| Formula | Symmetry | System | Functional | Remark | Result |
|---|---|---|---|---|---|
| Fe5Al8 | I-43m | Cr substituting for Fe (13-fold site), 1 in 10 | HSE06 | doubtful | total magnetic moment per cell 24.05 Bohr magnetons |
| LiSr2RuO6(100) surface | I4/m | 5.4 Å thick film | PBEsol | - | surface energy per unit area 1.06 J m⁻² |